Relaxed structures from a DFT study of N on Si's site at the C core of the 90° Shockley partial in SiC (F-43m)

They can include metastable forms and reference structures, such as a clean host or a free molecule. Learned potentials proposed many of the starting structures, and made any amorphous part.

The defect in the dipole's cell (C288NSi287, net moment 1 μB), relaxed in r2SCAN:
576
Lattice="15.0888 -15.1411 0.0158 16.9147 15.1411 -0.0209 0 0 12.3218" pbc="T T T"
C 15.721 -12.925 0.017
Si 17.47 -12.286 0.016
C 12.08 -10.395 0.01
C 17.403 -10.4 0.009
Si 13.857 -9.765 0.011
C 8.451 -7.892 0.015
C 13.83 -7.874 0.007
Si 15.612 -7.251 0.006
C 15.638 -5.362 0.003
Si 22.678 -4.798 0.01
Si 6.601 -4.704 0.012
C 22.696 -2.926 0.003
C 6.524 -2.811 0.008
C 27.794 -2.834 0.043
Si 2.874 -2.201 0.017
Si 14.027 -2.192 0
C 2.618 -0.312 0.04
C 14.291 -0.308 0.001
C 29.324 -0.315 0.007
Si 0.817 0.324 0.017
Si 6.055 0.358 0.02
C 16.287 2.214 -0.005
Si 23.617 2.66 0.023
Si 12.827 2.911 -0.003
C 23.594 4.614 0.027
C 18.163 4.727 -0.003
C 12.868 4.78 0.002
Si 19.964 5.335 0.002
Si 25.377 5.322 0.002
Si 14.631 5.391 0
C 19.974 7.237 0.001
C 9.338 7.257 -0.006
C 14.633 7.272 0.005
Si 11.094 7.889 0.018
Si 16.4 7.894 -0.001
Si 21.765 7.865 0.007
C 11.056 9.768 0.047
C 16.358 9.783 0.001
C 21.734 9.772 -0.002
Si 12.799 10.409 0.021
Si 18.126 10.407 -0.004
C 18.027 12.298 -0.006
Si 14.446 12.932 0.005
Si 24.4 -2.239 0.127
Si 10.914 0.509 0.137
N 24.493 -0.37 0.248
C 25.169 0.336 1.233
Si 8.816 0.508 1.166
C 9.406 -2.735 1.449
C 20.039 -10.369 1.531
Si 16.517 -9.771 1.55
C 11.143 -7.875 1.547
C 16.491 -7.888 1.546
C 21.779 -7.879 1.535
Si 18.258 -7.261 1.543
Si 23.547 -7.275 1.547
Si 12.939 -7.243 1.549
C 18.272 -5.388 1.542
C 7.551 -5.31 1.547
C 12.964 -5.346 1.547
Si 20.041 -4.786 1.544
Si 9.365 -4.664 1.509
Si 14.768 -4.725 1.545
C 20.094 -2.922 1.535
C 14.869 -2.833 1.545
Si 16.686 -2.206 1.537
Si 11.333 -2.148 1.526
C 21.972 -0.535 1.484
C 16.935 -0.32 1.523
C 26.557 -0.236 1.547
Si 18.772 0.293 1.498
Si 30.182 0.333 1.541
C 24.711 1.836 1.497
C 3.27 2.226 1.538
C 13.651 2.229 1.537
C 18.987 2.184 1.52
C 8.454 2.323 1.466
Si 20.837 2.762 1.519
Si 26.414 2.78 1.548
Si 4.991 2.902 1.519
Si 15.431 2.856 1.536
Si 10.204 2.956 1.523
C 15.498 4.745 1.538
C 20.87 4.674 1.532
C 26.291 4.683 1.538
C 10.223 4.806 1.535
Si 6.704 5.405 1.506
Si 11.989 5.401 1.539
Si 17.281 5.367 1.535
C 22.682 7.213 1.543
C 11.983 7.269 1.548
C 17.292 7.26 1.538
Si 13.741 7.897 1.543
Si 19.075 7.882 1.537
C 13.7 9.781 1.547
C 19.041 9.78 1.537
Si 15.454 10.41 1.54
Si 20.822 10.419 1.536
C 15.358 12.299 1.534
Si 17.105 12.934 1.532
C 16.888 14.827 1.53
C 13.073 -12.916 1.558
Si 14.835 -12.288 1.559
C 14.752 -10.4 1.552
Si 11.169 -9.782 1.554
Si 7.551 -7.247 1.558
C 23.53 -5.42 1.554
Si 25.254 -4.743 1.608
C 3.824 -2.822 1.559
Si 21.861 -2.36 1.556
Si 5.61 -2.151 1.571
Si 26.881 -2.197 1.58
C 5.34 -0.262 1.617
C 11.754 -0.295 1.587
Si 3.486 0.34 1.57
Si 13.498 0.336 1.556
Si 22.685 5.27 1.554
C 25.175 -2.835 1.683
C 9.092 -0.277 2.892
Si 8.599 -2.105 3.021
Si 21.39 0.218 3.036
Si 7.585 2.949 3.015
C 7.586 4.804 3.041
C 15.727 -12.925 3.099
Si 17.477 -12.288 3.098
C 12.08 -10.398 3.096
C 17.404 -10.405 3.09
Si 13.857 -9.768 3.093
Si 19.157 -9.765 3.082
C 8.45 -7.901 3.093
C 13.831 -7.878 3.088
C 19.131 -7.896 3.082
Si 15.612 -7.253 3.086
Si 20.894 -7.281 3.08
Si 10.241 -7.232 3.085
C 15.637 -5.366 3.084
C 20.89 -5.431 3.084
C 10.254 -5.304 3.071
Si 22.654 -4.846 3.099
Si 12.077 -4.701 3.087
Si 17.421 -4.742 3.082
Si 6.652 -4.649 3.093
C 22.631 -3.033 3.1
C 17.514 -2.856 3.078
C 12.157 -2.802 3.095
C 27.818 -2.841 3.087
C 6.644 -2.678 3.093
Si 2.866 -2.204 3.093
Si 14.016 -2.186 3.088
Si 19.304 -2.243 3.077
C 19.546 -0.357 3.055
C 2.628 -0.311 3.094
C 14.291 -0.302 3.107
C 29.319 -0.307 3.06
Si 0.83 0.324 3.084
Si 16.101 0.324 3.079
Si 27.498 0.344 3.087
Si 10.864 0.352 3.089
C 21.733 2.092 3.058
C 11.019 2.245 3.057
C 16.294 2.214 3.071
C 27.316 2.221 3.106
C 5.83 2.349 3.071
Si 23.641 2.546 3.111
Si 18.103 2.833 3.061
Si 12.793 2.867 3.071
Si 29.086 2.854 3.087
C 23.607 4.56 3.072
C 18.169 4.729 3.069
C 12.847 4.751 3.077
Si 19.972 5.336 3.067
Si 25.377 5.305 3.081
Si 9.346 5.411 3.07
Si 14.619 5.376 3.076
C 19.984 7.247 3.072
C 9.337 7.266 3.076
C 14.624 7.261 3.08
Si 11.096 7.885 3.084
Si 16.394 7.888 3.077
Si 21.781 7.878 3.075
C 11.068 9.752 3.098
C 16.354 9.778 3.078
C 21.765 9.81 3.073
Si 12.805 10.404 3.082
Si 18.122 10.404 3.075
C 18.022 12.295 3.071
Si 14.455 12.941 3.069
Si 6.018 0.497 3.22
Si 24.27 -2.255 3.315
C 23.709 -0.689 4.154
Si 8.11 0.51 4.253
C 22.21 -0.532 4.501
C 8.444 2.321 4.55
C 13.069 -12.926 4.647
Si 14.832 -12.294 4.643
C 14.749 -10.405 4.635
C 20.036 -10.368 4.632
Si 11.165 -9.773 4.635
Si 16.515 -9.774 4.631
C 11.145 -7.869 4.625
C 16.489 -7.89 4.627
C 21.779 -7.885 4.62
Si 18.257 -7.262 4.622
Si 23.545 -7.279 4.635
Si 7.55 -7.248 4.63
Si 12.939 -7.243 4.626
C 18.272 -5.388 4.623
C 23.54 -5.43 4.642
C 7.549 -5.313 4.631
C 12.967 -5.349 4.622
Si 20.042 -4.784 4.623
Si 9.362 -4.666 4.623
Si 14.768 -4.728 4.623
C 20.093 -2.921 4.625
C 3.806 -2.842 4.627
C 14.872 -2.839 4.622
C 9.398 -2.736 4.619
Si 21.854 -2.351 4.631
Si 26.945 -2.257 4.64
Si 5.574 -2.153 4.63
Si 16.682 -2.207 4.617
Si 11.29 -2.15 4.65
C 26.732 -0.367 4.591
C 16.927 -0.321 4.614
Si 13.433 0.348 4.643
Si 18.734 0.302 4.592
Si 30.186 0.322 4.609
C 3.262 2.224 4.628
C 13.639 2.232 4.616
C 18.971 2.193 4.597
Si 20.815 2.786 4.591
Si 26.368 2.816 4.65
Si 4.987 2.905 4.623
Si 10.199 2.909 4.595
Si 15.429 2.853 4.609
C 15.496 4.744 4.615
C 20.862 4.69 4.603
C 26.297 4.714 4.627
C 10.218 4.776 4.604
Si 22.679 5.276 4.608
Si 6.704 5.398 4.593
Si 11.982 5.391 4.617
Si 17.281 5.364 4.61
C 22.681 7.215 4.608
C 11.978 7.263 4.624
C 17.29 7.256 4.615
Si 13.739 7.89 4.619
Si 19.073 7.876 4.613
C 13.699 9.771 4.618
C 19.036 9.773 4.613
Si 15.453 10.407 4.617
Si 20.816 10.408 4.611
C 15.359 12.296 4.61
Si 17.108 12.932 4.612
C 16.906 14.826 4.605
Si 25.292 -4.807 4.672
C 25.282 -2.975 4.71
C 5.166 -0.289 4.686
C 11.572 -0.264 4.692
Si 3.423 0.33 4.654
C 24.6 2.101 4.716
Si 24.977 0.232 5.019
C 7.827 -0.287 5.963
Si 8.317 -2.14 6.094
C 19.583 -0.346 6.109
Si 21.437 0.234 6.054
Si 16.086 0.325 6.146
Si 27.565 0.266 6.128
C 21.692 2.139 6.125
C 16.286 2.215 6.15
C 5.881 2.251 6.147
Si 18.095 2.837 6.14
Si 7.594 2.933 6.103
C 7.584 4.788 6.127
Si 19.965 5.338 6.147
Si 9.347 5.391 6.145
C 15.725 -12.927 6.184
Si 17.471 -12.287 6.18
C 12.066 -10.41 6.177
C 17.403 -10.401 6.172
Si 13.847 -9.775 6.175
Si 19.155 -9.747 6.164
C 8.447 -7.886 6.176
C 13.825 -7.881 6.169
C 19.137 -7.875 6.163
Si 15.609 -7.254 6.167
Si 20.906 -7.26 6.16
Si 10.243 -7.239 6.165
C 15.635 -5.365 6.166
C 20.92 -5.391 6.163
C 10.269 -5.328 6.151
Si 22.694 -4.79 6.179
Si 6.601 -4.704 6.17
Si 12.086 -4.712 6.162
Si 17.42 -4.739 6.162
C 17.513 -2.85 6.161
C 22.74 -2.918 6.18
C 27.835 -2.898 6.178
C 6.523 -2.811 6.168
C 12.187 -2.82 6.16
Si 2.874 -2.204 6.178
Si 14.023 -2.193 6.161
Si 19.307 -2.232 6.15
C 2.622 -0.315 6.204
C 14.286 -0.308 6.16
C 29.365 -0.329 6.151
Si 0.822 0.32 6.184
Si 6.054 0.356 6.181
C 27.285 2.163 6.182
C 11.076 2.354 6.151
Si 23.548 2.738 6.19
Si 29.06 2.836 6.169
Si 12.828 2.912 6.156
C 18.164 4.729 6.15
C 23.563 4.662 6.169
C 12.867 4.781 6.16
Si 25.361 5.328 6.161
Si 14.63 5.391 6.157
C 9.339 7.243 6.154
C 19.974 7.239 6.153
C 14.63 7.272 6.162
Si 11.098 7.866 6.175
Si 16.398 7.893 6.158
Si 21.766 7.862 6.152
C 11.072 9.725 6.2
C 16.355 9.781 6.159
C 21.735 9.771 6.151
Si 12.813 10.374 6.167
Si 18.124 10.405 6.156
C 18.026 12.295 6.155
Si 14.462 12.917 6.157
Si 24.5 -2.277 6.268
Si 10.915 0.508 6.296
C 25.105 -0.48 6.819
Si 8.816 0.506 7.327
C 26.599 -0.477 7.542
C 9.406 -2.732 7.61
C 22.139 -0.393 7.625
C 8.455 2.32 7.627
C 13.066 -12.931 7.721
Si 14.828 -12.294 7.72
C 14.748 -10.405 7.713
C 20.037 -10.372 7.692
Si 11.14 -9.8 7.715
Si 16.515 -9.772 7.71
C 11.133 -7.884 7.709
C 16.492 -7.886 7.706
C 21.776 -7.887 7.696
Si 12.932 -7.251 7.709
Si 18.262 -7.254 7.703
Si 23.545 -7.294 7.706
Si 7.549 -7.234 7.716
C 12.961 -5.35 7.708
C 18.283 -5.374 7.701
C 23.535 -5.45 7.714
C 7.55 -5.302 7.708
Si 20.057 -4.761 7.699
Si 9.365 -4.661 7.669
Si 14.764 -4.728 7.706
C 20.129 -2.878 7.692
C 3.824 -2.825 7.721
C 14.864 -2.834 7.707
Si 21.904 -2.285 7.694
Si 26.944 -2.32 7.728
Si 5.609 -2.152 7.732
Si 16.677 -2.205 7.698
Si 11.333 -2.147 7.687
C 11.755 -0.294 7.748
C 16.915 -0.317 7.687
Si 3.486 0.338 7.734
Si 13.498 0.337 7.717
Si 18.733 0.306 7.656
Si 30.174 0.316 7.698
C 3.271 2.223 7.701
C 13.652 2.231 7.698
C 18.963 2.195 7.681
Si 26.276 2.73 7.711
Si 20.8 2.796 7.677
Si 4.992 2.9 7.68
Si 15.433 2.857 7.696
Si 10.205 2.953 7.684
C 15.499 4.747 7.698
C 20.856 4.7 7.692
C 26.253 4.667 7.699
C 10.223 4.801 7.697
Si 22.662 5.319 7.708
Si 6.702 5.399 7.667
Si 11.989 5.395 7.703
Si 17.283 5.367 7.695
C 22.674 7.241 7.701
C 11.983 7.26 7.715
C 17.291 7.26 7.699
Si 13.741 7.889 7.708
Si 19.076 7.88 7.697
C 13.701 9.767 7.715
C 19.04 9.779 7.698
Si 15.453 10.402 7.704
Si 20.823 10.416 7.695
C 15.36 12.289 7.701
Si 17.104 12.929 7.697
C 16.887 14.822 7.697
Si 25.276 -4.821 7.77
C 25.24 -2.981 7.842
C 5.34 -0.264 7.78
C 24.383 2.109 7.783
Si 23.883 0.233 7.984
C 9.093 -0.276 9.054
C 17.403 -10.405 9.249
Si 19.156 -9.764 9.242
C 13.826 -7.884 9.248
C 19.131 -7.893 9.242
Si 15.61 -7.255 9.246
Si 20.894 -7.279 9.237
Si 10.24 -7.228 9.244
C 15.639 -5.366 9.243
C 20.892 -5.425 9.239
C 10.255 -5.301 9.232
Si 22.656 -4.854 9.24
Si 12.077 -4.7 9.247
Si 17.423 -4.737 9.24
C 22.653 -3.032 9.232
C 17.518 -2.85 9.235
Si 19.306 -2.23 9.227
Si 8.599 -2.104 9.183
C 19.529 -0.341 9.207
C 29.27 -0.326 9.208
Si 0.823 0.322 9.247
Si 16.096 0.327 9.246
Si 21.323 0.256 9.156
Si 27.402 0.276 9.164
C 21.667 2.146 9.239
C 11.02 2.244 9.219
C 16.291 2.216 9.237
C 27.261 2.173 9.228
C 5.83 2.347 9.232
Si 18.097 2.837 9.231
Si 29.05 2.827 9.227
Si 7.585 2.947 9.176
Si 12.794 2.866 9.235
C 12.848 4.75 9.242
C 18.168 4.732 9.236
C 7.585 4.801 9.202
Si 19.968 5.345 9.238
Si 25.361 5.331 9.24
Si 9.346 5.405 9.232
Si 14.62 5.376 9.241
C 9.337 7.257 9.24
C 14.624 7.261 9.248
C 19.983 7.252 9.239
Si 16.395 7.887 9.242
Si 21.779 7.887 9.243
C 16.352 9.777 9.245
C 21.765 9.814 9.238
Si 18.121 10.402 9.239
C 18.019 12.293 9.237
Si 14.449 12.925 9.236
C 15.729 -12.927 9.257
Si 17.477 -12.289 9.258
C 12.062 -10.417 9.252
Si 13.845 -9.778 9.251
C 8.447 -7.885 9.254
Si 6.653 -4.645 9.255
C 27.823 -2.88 9.285
C 12.157 -2.801 9.256
C 6.644 -2.676 9.255
Si 2.865 -2.206 9.257
Si 14.014 -2.186 9.25
C 2.623 -0.313 9.258
C 14.288 -0.301 9.272
Si 10.865 0.353 9.251
Si 23.533 2.766 9.297
C 23.556 4.679 9.271
Si 11.099 7.87 9.261
C 11.072 9.728 9.289
Si 12.809 10.38 9.263
Si 24.329 -2.348 9.375
Si 6.019 0.497 9.381
C 23.793 -0.526 9.78
Si 8.111 0.511 10.415
C 22.283 -0.527 10.527
Si 21.873 -2.351 10.747
C 8.445 2.321 10.712
C 13.064 -12.928 10.786
Si 14.83 -12.296 10.792
C 14.747 -10.406 10.791
C 20.036 -10.367 10.791
Si 11.166 -9.771 10.79
Si 16.515 -9.774 10.789
C 11.146 -7.868 10.783
C 16.49 -7.888 10.786
C 21.778 -7.883 10.778
Si 18.259 -7.259 10.782
Si 23.545 -7.279 10.792
Si 7.55 -7.241 10.798
Si 12.94 -7.243 10.786
C 18.276 -5.382 10.781
C 23.532 -5.425 10.797
C 7.55 -5.309 10.794
C 12.968 -5.348 10.782
Si 20.047 -4.778 10.776
Si 25.274 -4.787 10.841
Si 9.363 -4.664 10.784
Si 14.77 -4.727 10.783
C 20.108 -2.905 10.768
C 3.807 -2.841 10.79
C 14.875 -2.838 10.782
C 9.399 -2.735 10.781
Si 5.575 -2.152 10.793
Si 16.687 -2.205 10.778
Si 26.92 -2.235 10.809
Si 11.29 -2.149 10.812
C 5.166 -0.288 10.847
C 16.933 -0.319 10.779
C 26.677 -0.337 10.773
Si 3.423 0.33 10.815
Si 13.433 0.348 10.808
Si 18.741 0.306 10.761
Si 30.146 0.321 10.759
C 24.582 2.143 10.818
C 3.263 2.225 10.788
C 13.64 2.231 10.78
C 18.966 2.195 10.775
Si 20.801 2.794 10.777
Si 26.369 2.826 10.781
Si 4.987 2.906 10.783
Si 10.199 2.91 10.758
Si 15.429 2.853 10.776
C 15.497 4.743 10.78
C 20.857 4.698 10.786
C 26.295 4.718 10.776
C 10.219 4.777 10.768
Si 22.667 5.308 10.807
Si 6.704 5.399 10.752
Si 11.983 5.39 10.785
Si 17.281 5.364 10.778
C 22.676 7.233 10.793
C 11.979 7.262 10.799
C 17.291 7.256 10.78
Si 13.739 7.892 10.793
Si 19.074 7.877 10.781
C 13.697 9.776 10.804
C 19.037 9.773 10.778
Si 15.451 10.409 10.786
Si 20.817 10.409 10.777
C 15.351 12.301 10.784
Si 17.101 12.933 10.777
C 16.881 14.826 10.766
C 25.225 -2.913 10.896
C 11.572 -0.263 10.855
Si 24.888 0.288 10.94
C 7.828 -0.286 12.124
Si 21.552 0.214 12.195
Si 19.155 -9.747 12.324
C 19.136 -7.876 12.323
Si 20.903 -7.262 12.318
Si 10.247 -7.239 12.325
C 20.91 -5.395 12.321
C 10.27 -5.328 12.312
Si 12.088 -4.711 12.323
Si 17.423 -4.739 12.322
C 17.521 -2.851 12.317
C 12.189 -2.82 12.321
Si 19.319 -2.238 12.309
Si 8.317 -2.14 12.256
C 19.629 -0.357 12.258
Si 16.094 0.324 12.312
Si 27.539 0.337 12.282
C 21.746 2.11 12.289
C 27.332 2.212 12.308
C 5.882 2.254 12.308
C 11.076 2.355 12.313
Si 18.096 2.834 12.314
Si 7.594 2.937 12.263
Si 29.094 2.857 12.31
C 7.585 4.793 12.287
Si 9.348 5.399 12.307
